First-principles data

3C-SiC (F-43m) containing 3.0×10²¹ cm⁻³ of substitutional Sb_C (6.25% of the C sublattice), regularly spaced neutral dopants, constrained to the pristine r2SCAN cell, no SO coupling by HSE06 on r²SCAN geometries (remark: this method missed its lab check) => calculated ΔE$_{g}$ (undoped host, same electron density, jellium background) -0.108 eV, electron optical effective mass (undoped host, same electron concentration, jellium background) 0.392 mₑ, Drude plasma frequency of the pristine host with the same electron concentration and a uniform compensating background 3.26 eV
Fd-3m Si with [As_Si] = 1.5×10²¹ cm⁻³ (3.12% of lattice sites), regularly spaced neutral dopants, constrained to the pristine r2SCAN cell, no SO coupling by HSE06 on r²SCAN geometries (remark: this method missed its lab check) => calculated ΔE$_{g}$ (undoped host, same electron density, jellium background) -0.055 eV, electron optical effective mass (undoped host, same electron concentration, jellium background) 0.353 mₑ, Drude plasma frequency of the pristine host with the same electron concentration and a uniform compensating background 2.46 eV
GaAs (space group F-43m) doped with 8.1×10²⁰ cm⁻³ Mg occupying 3.7% of the Ga sublattice, regularly spaced neutral dopants, constrained to the pristine r2SCAN cell, no SO coupling by r²SCAN (remark: the same calculation in HSE06 missed its lab check) => calculated bandgap shift of the undoped host with the same number of holes and a uniform compensating background 0.007 eV, absorption-edge upshift ΔE (undoped host + jellium, same hole concentration p) 0.477 eV, conductivity effective mass of the undoped host with an equal hole concentration in jellium 0.415 mₑ, unscreened plasma energy of the undoped host at the same hole concentration with a jellium background 1.64 eV
2H-WSe$_{2}$ (space group P63/mmc) with As replacing 1% of the Se atoms (3.2×10²⁰ cm⁻³), periodically doped bulk layered solid, neutral dopants, cell held at the pristine r2SCAN+rVV10 size and shape, no spin-orbit interaction by LAK on r²SCAN+rVV10 geometries (remark: the same calculation in HSE06 missed its lab check) => calculated bandgap shift of the undoped host with the same number of holes and a uniform compensating background 0.001 eV